Task: estimate the harmonic transition-state theory on RPBE//rev-vdW-DF2 result for CH3C(N)NCH2O(a) → CH3C(N)NCH2(a) + O(a) on the Cu(111) facet.
Answer: log₁₀ of the forward rate constant kf (s⁻¹) at 200 °C 5.6, log₁₀ of the forward rate constant kf (s⁻¹) at 300 °C 6.9, log₁₀ of the forward rate constant kf (s⁻¹) at 400 °C 7.8 and log10 kb (s⁻¹ per site, unit coverages) at 300 °C 10.0

Q: What does rev-vdW-DF2 give for an ordered monolayer of the phosphonic acid C4H11O3P (R-PO(OH)2 → RPO3H* + ½ H2, R = butyl) on bare Re(0001) substrate (3.81 × 10¹⁴ molecules/cm², 1 per cell) (remark: this kind of calculation missed its lab check; such changes were mostly too negative)?
A: The work-function modification Δϕ due to the coating is -2.53 eV.